Task: estimate the PBE result for Mg₂ZnO₃ in #187 (+1% biaxial strain in the (0001) plane, other dimensions held).
Answer: mean electron effective mass 0.29 m_e

Q: What does GLLB-SC give for GeSi4C5 in Cm (remark: doubtful)?
A: The mean electron effective mass is 0.31 m_e.

Q: What does PBEsol give for GeSi₅N₈ in #82 (-2% biaxial strain in the (110) plane)?
A: The mean electron effective mass is 0.61 m_e.

Q: What does PBE give for MgCdZn₂O₄ in #156?
A: The mean electron effective mass is 0.15 m_e.

Q: What does GFN1-xTB (tight binding) give for CaTi2O5 in Pmmn (at 5 GPa) (remark: doubtful: it relaxed to a cell whose proportions differ from the given one's by over 8%)?
A: The mean electron effective mass is 1.67 m_e.

Task: estimate the PBE+D3(BJ) result for AlB₃N₂P₂ in #25.
Answer: mean electron effective mass 0.50 m_e

Task: estimate the PBE result for Zn₆GaAl₃O₁₂ in #8 (-2% uniaxial strain along [001]).
Answer: mean electron effective mass 0.25 m_e

In the lab, SnO2 (P42/mnm) shows an electron mass of 0.3 m_e (density-of-states).
Q: What does PBE+U give for SnO₂ in #137?
A: The mean electron effective mass is 0.14 m_e.

Task: estimate the LDA result for Tl2As2SnS6 in P-3.
Answer: mean electron effective mass 0.42 m_e

Q: What does PBEsol give for GaAlBN3 in P3m1 (at 2.5 GPa)?
A: The mean electron effective mass is 0.40 m_e.

Task: estimate the PBE result for natisite-type Li₂TiSiO₅ (-0.75% biaxial strain in the (001) plane).
Answer: mean electron effective mass 2.18 m_e

Q: What does AM05 give for PbSnS₂ in #160?
A: The mean electron effective mass is 0.39 m_e.

Task: estimate the r2SCAN result for SnGeSi₁₄ in #115.
Answer: mean electron effective mass 0.27 m_e

Task: estimate the r2SCAN+rVV10 result for NaMn₂InS₄ in #121.
Answer: mean electron effective mass 0.48 m_e

Task: estimate the LDA result for GaAlN₂ in #8 (+1% uniaxial strain along [010]).
Answer: mean electron effective mass 0.26 m_e

Q: What does PBE give for ZnSnO₃ in #155 (-1.2% biaxial strain in the (0001) plane)?
A: The mean electron effective mass is 0.18 m_e.